Computed values

* O vacancy with added H and OH near the interface of SiO2 on Si0.75Ge0.25(001) strained to Si, distance from interface 1 into the Si₀.₇₅Ge₀.₂₅: 0.3 Å: HISS (remark: one site in one model; a lower structure may be missing; not checked against measurements) binding energy (positive if bound) relative to a free H atom and a free OH radical (charge 0 before and after) 6.60 eV, binding energy (positive if bound) relative to a free H atom and a free OH radical (Fermi level at the VBM of Si0.75Ge0.25) 6.60 eV, binding energy (positive if bound) relative to a free H atom and a free OH radical (Fermi level at mid-gap of Si0.75Ge0.25) 6.60 eV, binding energy (positive if bound) relative to a free H atom and a free OH radical (Fermi level at the CBM of Si0.75Ge0.25) 6.60 eV